Q: What does rev-vdW-DF2 give for surface decomposition of COH* to CO* + H* on the Al termination of Ni₂Al₃(10-11)?
A: The TS O···H distance (bond cleavage) is 1.42 Å, the ν_imag of the transition state (magnitude, slab frozen) is 1326 1/cm, the q_ads(TS), net Bader charge is -2.85 e and the ZPE(TS) − ZPE(reactant state) is -0.16 eV.